When hexagonal YGaO₃ (space group P6₃cm) is calculated with r²SCAN, the hole polaron level above the VBM is 2.46 eV and the STH binding energy is 1.041 eV. We ran a learned potential, on slabs that it relaxed and DFT didn't on Cd₃BeS₄ (space group Pmn2₁) and found that its mean surface energy γ of the equilibrium morphology (slabs relaxed by ML force field, not by DFT) is 0.66 J/m2, its area fraction of the dominant facet family in the Wulff shape (MLIP-relaxed slabs, no DFT relaxation) is 23 %, its equilibrium crystal shape (ECS) flatness (slabs relaxed by ML potential, not DFT) is 1, its elongation of the equilibrium crystal shape from slabs relaxed with a machine-learned potential rather than DFT is 1.54 and its Wulff particle sphericity Ψ (surface slabs relaxed by a machine-learning force field, not DFT) is 0.916.